crystal	system	method	remark	result
the reaction SiI3CH3* → SiI2CH3* + I* on Mo(110)	-	r2SCAN+rVV10//rev-vdW-DF2	the same calculation in rev-vdW-DF2 missed its lab check; it probably has a faster way to split; no saddle, as the path falls straight to the products; a reactant or product has no intact minimum; further bonds break past the saddle	apparent barrier along the proposed path, referenced to the gas-phase reactant -1.29 eV
decomposition of adsorbed SiCl3I to adsorbed SiCl2I and adsorbed Cl on silicon-terminated HfSi(210) (indexed with b < c < a)	-	rev-vdW-DF2	this method missed its lab check; it probably has a faster way to split; no saddle was found on the path	apparent barrier along the proposed path, referenced to the gas-phase reactant -2.14 eV
breakdown of Al(C2H5)3 already adsorbed on Al/Ir-terminated IrAl(110) into Al(C2H5)2* and C2H5*	-	optB88-vdW//rev-vdW-DF2	the same calculation in rev-vdW-DF2 missed its lab check; it probably has a faster way to split; no saddle, as the path falls straight to the products; the top lies below the separated reactants or products	apparent barrier along the proposed path, referenced to the gas-phase reactant -2.09 eV
Al(CH3)2F* dissociation into Al(CH3)F* and CH3* on Ru(0001)	-	rev-vdW-DF2	this method missed its lab check; no saddle, as the path falls straight to the products; a reactant or product has no intact minimum	apparent barrier along the proposed path, referenced to the gas-phase reactant -2.10 eV
decomposition of *Cl2 to 2 *Cl over IrSi(011) with Si termination (axis convention b < a < c)	-	r2SCAN+rVV10//rev-vdW-DF2	the same calculation in rev-vdW-DF2 missed its lab check; no saddle, as the path falls straight to the products; a reactant or product has no intact minimum	apparent barrier along the proposed path, referenced to the gas-phase reactant -1.47 eV
SiH3OC(CH3)(CHC(CH3)(O))* → SiH3* + acac* on Rh(111)	acac: acetylacetonate	rev-vdW-DF2	this method missed its lab check; the barrier may be far too high, as the path may not begin at the reactant's lowest pose; it probably has a faster way to split; no saddle was found on the path; a reactant or product has no intact minimum; further bonds break past the saddle	apparent barrier along the proposed path, referenced to the gas-phase reactant -0.90 eV
Zn(C2H5)2* dissociation into Zn(C2H5)* and C2H5* on Cu(111)	-	RPBE//rev-vdW-DF2	it probably has a faster way to split; no saddle, as the path falls straight to the products; a reactant or product has no intact minimum	apparent barrier along the proposed path, referenced to the gas-phase reactant 0.40 eV
the reaction SiH(CH3)3* → Si(CH3)3* + H* on W(110)	-	r2SCAN+rVV10//rev-vdW-DF2	the same calculation in rev-vdW-DF2 missed its lab check; it probably has a faster way to split; no saddle was found on the path; a reactant or product has no intact minimum	apparent barrier along the proposed path, referenced to the gas-phase reactant -1.08 eV
reaction O2* → 2 O* on Al-terminated RuAl(100) precovered with 16.7 O per nm²	slab cell with a surface area of 1.07 nm²	optB88-vdW//rev-vdW-DF2	the same calculation in rev-vdW-DF2 missed its lab check on clean surfaces' barriers; the layer has a lower arrangement that the search missed; the barrier may be too high, as the path starts above the reactants' lowest state; the surface itself rearranges; counts from the reactant's rearranged layer; the top may be too high, as its layer is in a higher form than the reactant's; any barrier to entering the layer is left out; no saddle was found on the path	apparent barrier along the proposed path, referenced to the gas-phase reactant -2.62 eV
H scission step SiH3OC(CH3)(CHC(CH3)(O))* → SiH2OC(CH3)(CHC(CH3)(O))* + H* on the (111) facet of Ir	-	r2SCAN+rVV10//rev-vdW-DF2	the same calculation in rev-vdW-DF2 missed its lab check; the barrier may be far too high, as the path may not begin at the reactant's lowest pose; it probably has a faster way to split; no saddle was found on the path; further bonds break past the saddle	apparent barrier along the proposed path, referenced to the gas-phase reactant -1.15 eV
reaction I2* → 2 I* on N-terminated ε-TaN(10-11)	-	rev-vdW-DF2	this method missed its lab check; no saddle, as the path falls straight to the products; a reactant or product has no intact minimum	apparent barrier along the proposed path, referenced to the gas-phase reactant -2.60 eV
the reaction Al(CH3CH(CH2)CH3)2(CH2CHCH2)* → Al(CH3CH(CH2)CH3)(CH2CHCH2)* + CH3CH(CH2)CH3* on Al/Rh-terminated RhAl(110)	-	r2SCAN+rVV10//rev-vdW-DF2	the same calculation in rev-vdW-DF2 missed its lab check; no saddle was found on the path	apparent barrier along the proposed path, referenced to the gas-phase reactant -2.71 eV
reaction Cu(hfac)2* → Cu(hfac)* + hfac* on Al-terminated θ-CuAl2(001) precovered with 0.5 hfac per nm²	1.83 nm² cell, hfac: hexafluoroacetylacetonate	optB88-vdW//rev-vdW-DF2	the same calculation in rev-vdW-DF2 missed its lab check on clean surfaces' barriers; the surface itself rearranges; no saddle was found on the path; the top lies below the separated reactants or products	apparent barrier along the proposed path, referenced to the gas-phase reactant -6.31 eV; highest energy along the proposed pathway minus the clean-surface value, both relative to the gas phase -0.01 eV